Computed values

elementary step SiCl2I* + * → SiClI* + Cl* on tetragonal WSi2(112) with Si termination by rev-vdW-DF2 (remark: the saddle has no imaginary mode on a rigid slab) -> Cl-Si distance in the transition state (breaking bond) 2.49 Å, net Bader charge on the adsorbate in the transition state -0.60 e, zero-point correction to the forward barrier -0.02 eV
[GaCl(OH)(H2O)4]⁺(aq) → [GaCl(OH)(H2O)3]⁺(aq) step (octahedral → TBP, both in the singlet state), any H2O consumed or released counted as liquid water by PBE0-D3(BJ)/SMD//B3LYP-D4 with no outer waters (remark: not checked against measurements) -> standard Gibbs energy change at 25 °C -4.9 kJ/mol
gas-phase EI fragmentation pathway WCl2Br + e⁻ → WClBr + Cl⁺ + 2e⁻ by B2GP-PLYP-D3(BJ)//ωB97X-D3(BJ) (remark: not checked against measurements; a ground state's spin is unsure) -> thermochemical threshold energy at 0 K 17.39 eV
dehydrated amorphous SiO2 with strained, exposed Si sites and 1.4 free OH/nm², N atom (in C6H16HfN2; bonded to 2 C and Hf, and to Si of the surface) of reacted Hf(NEtMe)4 (split into C6H16HfN2 (on O and Si) and 2 × C3H8N (on Si)), 0.69 nm⁻² coverage by r²SCAN+rVV10 (remark: one small patch, and a learned potential made the glass; the surface is metastable, as it has a lower form; other products may be lower) -> shortest bond length N-C 1.47 Å, longest bond length N-C 1.50 Å, bond length N-Hf 2.36 Å, bond length N-Si (to the surface) 1.77 Å, height above the adsorbate-free surface's top heavy atom -0.3 Å
atomic H adsorbed on hydroxylated monoclinic ZrO2(-111), with 4.5 bridging OH per nm², coverage 0.75 per nm² by ωB97M-V//r²SCAN+rVV10 (remark: not checked against measurements; a bond of the surface opens) -> adsorption energy (negative if bound) -0.93 eV, adsorption energy (against half a free H2 molecule) 1.42 eV
LiZrSe2 in #164, r2SCAN-optimized geometry by HSE06 + Boltzmann transport with a constant mean free path (remark: not checked against measurements; the lattice has imaginary phonons at 295 K in one or more functionals) -> transverse orbital magnetoresistance Δρ/ρ (averaged over three axes, with field times mean free path at 100 T nm) 0.27 %, transverse orbital magnetoresistance Δρ/ρ (averaged over three axes, with field times mean free path at 1000 T nm) 17 %, longitudinal orbital magnetoresistance Δρ/ρ (averaged over three axes, with field times mean free path at 100 T nm) 0.11 %, longitudinal orbital magnetoresistance Δρ/ρ (averaged over three axes, with field times mean free path at 1000 T nm) 8.8 %
rhombohedral MoS2, Sn atom occupying a Mo lattice site (Sn_Mo) by r²SCAN+rVV10 with HSE06 band edges -> zero phonon line (hole capture at charge -2) 0.92 eV, relaxation energy (hole capture at charge -2) 0.03 eV, emission width at 300 K (hole capture at charge -2) 0.09 eV
Ru(cyclo[C(C(CH3)2)CHCHC(CH3)CHCH])(chd) adsorbed on Ru(10-11), chd: 1,3-cyclohexadiene by rev-vdW-DF2 -> shortest bond from adsorbate Ru to surface Ru 2.40 Å, shortest bond from adsorbate C to surface Ru 2.15 Å, shortest bond from adsorbate H to surface Ru 1.96 Å, longest C-C bond length within the adsorbate 1.54 Å, C-H bond length within the adsorbate 1.15 Å, longest Ru-C bond length within the adsorbate 2.25 Å
H_O (one H on an O site) in amorphous In-Ga-Zn oxide with In:Ga:Zn = 1:2:1 by DD-PBE0 (remark: a learned potential made the glass; not checked against measurements; leaves out levels buried in the valence band; some of its traps are shallow in r2SCAN, and may ionise in a larger cell) -> standard deviation over sites of the filled Kohn-Sham defect level (charge -1) 0.42 eV
gaseous NiCl2(NH3), name: amminedichloronickel by binary-encounter-Bethe (BEB) theory on Hartree-Fock orbitals with an ωB97M-V threshold (remark: not checked against measurements; Hartree-Fock's electronic state may differ from DFT's) -> total electron-impact ionization cross section at 100 eV 11.6 Å², total electron-impact ionization cross section at 200 eV 9.46 Å², total electron-impact ionization cross section at 500 eV 5.81 Å², total electron-impact ionization cross section at 1000 eV 3.61 Å²
Al-doped SiGe (F-43m, 6.25% of Ge sites substituted, 1.5×10²¹ cm⁻³), ordered alloy, periodically repeated neutral dopants, lattice constants fixed at the undoped r2SCAN values, no SOC by LAK on r²SCAN geometries (remark: the same calculation in HSE06 missed its lab check) -> theoretical change in the band gap (undoped host with as many holes in jellium) 0.030 eV, optical effective mass (undoped host with as many holes in jellium) 0.365 m_e, unscreened plasma energy (undoped host with as many holes in jellium) 2.35 eV
gas-phase dissociative electron attachment e⁻ + AlMe2(OEt) → AlMe2 + OEt⁻ by CCSD(T)//ωB97X-D3(BJ) (remark: not checked against measurements) -> thermochemical threshold energy at 0 K 3.43 eV
Al_Zn + H near the interface of amorphous Al2O3 on amorphous InGaZn4O7, in the amorphous InGaZn4O7, 0.1 Å away from interface 1 by HSE (remark: one site in one model; the passivant doesn't stay bonded at the defect) -> net spin moment (charge state +1) 1 μB, largest Hirshfeld spin of one atom, on H (charge state +1) 0.43 μB
GaAs, C atom occupying an As lattice site (C_As) by DD-RSH-CAM + a hydrogenic model with r²SCAN's band mass (remark: spin-orbit coupling matters here, and is left out; this method missed its lab check) -> transition level above valence band (0/-1) 0.03 eV, transition level below conduction band (0/-1) 1.54 eV; vs expt.: GaAs (cubic, F-43m): defect level above the valence band 26 meV, or 0.026 eV (for C, 298 K, acceptor); GaAs (zincblende, F-43m): defect level above the valence band 0.026 eV (for C, acceptor)
P21/c monoclinic ZrO2 with 6.25% La and 3.12% Ti cation-site substitution and 1.56% compensating O-site vacancies, cell and ions relaxed to zero stress, single Zr29La2TiO63 SQS cell by r²SCAN -> mean static permittivity (at fixed strain) 21.3, lowest principal static permittivity (at fixed strain) 18.2, middle principal static permittivity (at fixed strain) 22.0, highest principal static permittivity (at fixed strain) 23.9
H atom transfer from adsorbed CH3C(CH2)N to the Si-terminated NiSi2(111) surface, leaving CH2C(CH2)N* by optB88-vdW//rev-vdW-DF2 (remark: not checked against measurements) -> reaction energy (each species adsorbed separately) -0.03 eV
β-Si3N4(0001) (6.0 OH/nm², 6.0 NH/nm²), F atom (bonded to N of the surface; accepting an H bond from O) of reacted F2 (split into HF (with H from the slab, with no bond to the surface) and F (on N)), 0.67 nm⁻² coverage by r²SCAN ΔSCF on r²SCAN+rVV10 geometries (remark: its lab check passed, but had no case like this; the surface is metastable, as it has a lower form; other products may be lower; less sure, as electrons probably drifted into a level that the hole pulls down) -> core-level F 1s binding energy (from the vacuum level of the adsorbate-free surface, calibrated to one measured line) 691.81 eV
O-transfer step from adsorbed CHC(O)CF2O to the Cu(111) surface, CHC(O)CF2O* → CHC(CF2)O* + O* by optB88-vdW//rev-vdW-DF2 (remark: not checked against measurements) -> reaction energy (each species adsorbed separately) 1.30 eV
atomic C adlayer on the Si/Ti-terminated C54-TiSi2(131) surface (a < b < c), slab area 1.11 × 10⁻¹⁴ cm² per cell by RPBE//rev-vdW-DF2 (remark: not checked against measurements; the surface itself rearranges; lies above a mixture of thinner and denser layers in rev-vdW-DF2) -> mean formation energy per adsorbate (3.6 per nm², against CH4(g) and H2(g)) 2.25 eV
TiN in Fm-3m, Ag migration by the vacancy mechanism, on N's site, paired with a vacancy of N, rich limits set by the pure elements or spontaneous vacancies, ignoring other compounds by optB86b-vdW on r²SCAN geometries (remark: the same calculation in r2SCAN missed its lab check; diffusion in real samples may be far faster) -> activation energy of diffusion with equilibrium vacancies (Ti-rich) 3.46 eV, activation energy of diffusion with equilibrium vacancies (N-rich) 5.98 eV
p(2×2)-O/Ir(111) (0.25 ML, fcc hollow), surface Ir atom (bonded to H and 9 Ir; 1.2 Å below the adsorbate-free surface's top heavy atom; one of 3 alike) beside intact adsorbed AlEt3, 0.98 nm⁻² coverage by r²SCAN+rVV10 (remark: at best metastable, as a reacted form is lower) -> bond length Ir-H 1.93 Å, shortest bond length Ir-Ir 2.70 Å, longest bond length Ir-Ir 2.73 Å
amorphous InGaZnO4, O atom (bonded to 1 In, 1 Ga and 1 Zn; 2.92 Å from the defect) at an O vacancy (charge 0; the missing O was bonded to 1 In and 3 Zn; nearest metals In at 1.5 Å, Zn at 2.0 Å, Zn at 2.1 Å, Zn at 2.2 Å and Ga at 3.9 Å) by r²SCAN (remark: such values missed their lab check; a learned potential made the glass) -> quadrupole coupling C_Q of ¹⁷O 5.82 MHz, field-gradient asymmetry η 0.52
clean Mo(110), MoO2Cl2 adsorbed on a full inhibitor layer of butanal (bound by butanal → C4H7O* + ½ H2; 5.9 per nm²), less one molecule per cell,, 1.54 nm² of surface per supercell by transition-state theory on r²SCAN+rVV10 (remark: not checked against measurements; the adsorbed precursor is ionized, so this holds only at about one per cell; with estimated vibrations) -> Arrhenius activation energy of molecular desorption (400 °C) 0.67 eV, log10 of the prefactor of molecular desorption in s⁻¹ (400 °C) 16.4, log10 of the rate constant of molecular desorption in s⁻¹ (250 °C) 9.9, log10 of the rate constant of molecular desorption in s⁻¹ (400 °C) 11.4, log10 of the rate constant of molecular desorption in s⁻¹ (550 °C) 12.3
gaseous GeMe3Br, name: bromotrimethylgermane by r²SCAN-D4//ωB97X-D3(BJ) (remark: not checked against measurements; the ion is at best metastable; a dipole-bound anion wouldn't show in this basis) -> adiabatic electron affinity (the anion is in loosely held pieces) -0.09 eV